We ran r²SCAN+rVV10 on the reaction aniline → C6H6N(CH3)* + H* (in which the surface's O-C bond parts, with what it took from the surface in brackets) on (101)-oriented α-cristobalite SiO2 capped with 4.9 OCH3 per nm² of surface (1.63 nm² supercell) and found that its atoms-in-molecules (AIM) charge of the reacting O atom at the transition state is -1.45 e, its atoms-in-molecules (AIM) charge of the reacting C atom at the transition state is 0.10 e, its atoms-in-molecules (AIM) charge of the reacting N atom at the transition state is -1.18 e and its atoms-in-molecules (AIM) charge of the reacting H atom at the transition state is 0.54 e.